formula & symmetry & theory & remark & energy relative to the composition-weighted average of ZrAgIn and ZrZnIn in their P63/mmc forms [meV per atom] \\
\hline
AgIn$_{4}$Zn$_{3}$Zr$_{4}$ & Imm2 & PET-MAD-S 1.6 (machine-learned potential) & doubtful: the cell and its end members may not have kept one structure & 5.783 \\